Simulation summary

* Rh9La3SiB5 (space group P-62m): LDA magnetic moment per atom 0.00 μ_B/atom
* SiTeS (space group I212121): HSE06 calculated minimum direct band gap 1.81 eV, calculated band gap including spin-orbit coupling 1.85 eV
* CuPN2 (space group R-3m), temperature: 300: r2SCAN highest principal lattice thermal conductivity (LTC) at room temperature from an r2SCAN phonon BTE calculation 127.06 W m-1 K-1, directionally averaged lattice thermal conductivity κl at room temperature for a monoisotopic composition (Peierls–Boltzmann equation, r2SCAN) 125.65 W m-1 K-1, four-phonon scattering fraction for heat-carrying modes at room temperature from the Boltzmann transport equation with r2SCAN 9.3 %, phonon mean free path at 50% cumulative lattice thermal conductivity at room temperature (BTE, r2SCAN) 190.8 nm, r2SCAN-BTE κl ∥ a at room temperature 118.83 W m-1 K-1, component of the lattice thermal conductivity tensor along b at room temperature (DFT-r2SCAN, BTE) 118.83 W m-1 K-1
* TaON (space group Pbca), wavelength: 193: HSE06 with independent particles, at long wavelengths long-wavelength refractive index (HSE06-IPA) 2.49, Δn(ω→0) (IPA on HSE06 bands) 0.099
* BiCs4Sb3 (space group P2_1): r2SCAN magnetic moment per atom 0.00 μ_B/atom
* Ga3La2KGeAs4O2 (space group P2_1/m), temperature: 300: Boltzmann equation in the hybrid HSE06 HSE06-BTE ⟨κl⟩ at room temperature 5.03 W m-1 K-1, LTC in the most thermally resistive direction at room temperature from the phonon Boltzmann equation at the HSE06 level 2.13 W m-1 K-1, lattice thermal conductivity anisotropy ratio κ_max/κ_min at room temperature (BTE, HSE06) 3.23, average phonon broadening relative to mode frequency at room temperature from the BTE with the HSE06 hybrid functional 1.23 %, off-diagonal share of the lattice thermal conductivity at room temperature in an HSE06 BTE calculation 5.67 %
* BiSn3Hg4Ra8(110) surface (space group Pm-3m): PBEsol surface formation energy 0.45 J/m2
* MnPaC2 (space group P4/nmm): r2SCAN, Reuss's bound at 300 K bulk modulus in the Reuss approximation at room temperature from the r2SCAN meta-GGA 214.5 GPa
* Ga6LiSi (space group Imm2): AMSET without the carriers' screening of phonons (r2SCAN's bands fitted to HSE06's, with spin-orbit coupling) POP share of the total hole scattering rate at 900 K (pure crystal) 90 %, p-type power factor anisotropy at 900 K (AMSET, best-axis peak over worst-axis value at the same doping) 1.8, p-type PF_max (AMSET, best axis, 900 K) 66.7 μW/(cm K²), σ (p = 10¹⁹ cm⁻³, 900 K, AMSET) 88 S/cm, AMSET-calculated mobility at 900 K for a hole concentration of 10¹⁹ cm⁻³ 55 cm²/(V s)
* Sb2TeSe2 (space group R3m): r2SCAN+rVV10 with the gap of HSE06, with independent particles extinction coefficient k of the film at 193 nm 1.41, film RI at 193 nm 0.94
* Si2Te (space group Cmcm): r2SCAN+D4 density ρ 3.91 g/cm^3, energy relative to the most stable decomposition products 56 meV/atom, N(EF) 0.07 per eV per atom
* TlPbZrTaO6 (space group R3m), (01-12) surface: r2SCAN surface formation energy 0.83 J/m2
* CdSb2(110) surface (space group Pna2_1): r2SCAN+rVV10 surface formation energy 0.43 J/m2
* CaGa2N2 (space group Pnnm): HSE06 with spin-orbit coupling where it matters, at 300 K m*_DOS,h (HSE06) 0.80 m0
* arsenolite (As4O6) (space group Fd-3m): r2SCAN+rVV10 heat of formation -1.29 eV per atom [measured: formation enthalpy -312.8 kcal/mol (cubic, senarmontite type, 298 K)]
* Ni2Pd3 (space group P4/nmm): r2SCAN calculated band gap 0.00 eV
* CuBa (space group P6_3/mmc), spin-orbit: if heavy: r2SCAN with the coupling to phonons r2SCAN electronic specific heat coefficient γ, including any spin-orbit correction 2.42 mJ/(mol K²)
* Ti2HfMg2C2O3 (space group R-3m): r2SCAN compression modulus 201 GPa
* BaRb6Si8O20 (space group P4/mbm): r2SCAN density ρ 3.55 g/cm^3, atomisation energy per atom 5.64 eV per atom
* Zr7CeO16 (space group P1), temperature: 300: Boltzmann equation in PET-OMat, on a structure that the potential relaxed and DFT didn't mean lattice thermal conductivity κL at room temperature (BTE, machine learning potential) 3.80 W m-1 K-1, maximum directional lattice thermal conductivity κ_lat at room temperature (BTE with MLIP force constants) 4.09 W m-1 K-1, LTC in the most thermally resistive direction at room temperature from the phonon Boltzmann equation with MLIP force constants 3.55 W m-1 K-1, max/min LTC anisotropy at room temperature (MLIP-BTE) 1.15, isotropic average of κl at room temperature in the absence of isotopic disorder (MLFF-based Boltzmann transport calculation) 3.81 W m-1 K-1, mean frequency-normalised phonon linewidth at room temperature from MLIP-based Boltzmann transport 2.79 %
* PbCa3Se4 (space group Pm-3m): HSE06 calculated band gap 1.43 eV
* HfTiTa4O8N4 (space group P21), (31-1) surface: r2SCAN surface formation energy 1.35 J/m2
* AlBe2Ir(100) surface (space group Fm-3m): PBEsol electron work function 4.27 eV
* Bi2TlNa (space group P-3m1): r2SCAN+rVV10 calculated band gap 0.00 eV